DFT results

Ca3AsPO8 (R3m) | PBE+D3(BJ) (remark: doubtful) | harmonic mean of the directional hole effective masses: 2.418 mₑ
orthorhombic SiP (Cmc21), sheet, 2 layers | r2SCAN+D3(BJ) | ionisation energy: 5.74 eV